First-principles data

Within r²SCAN, an extra C atom in amorphous Ta50N32O18 (mean over cells, at the most stable site) (remark: a most stable site has a host atom moved to another place, and a lower one may have been missed; a learned potential made the glass) is found to have a shortest C–host distance of 2.13 Å and a carbon coordination number of 6.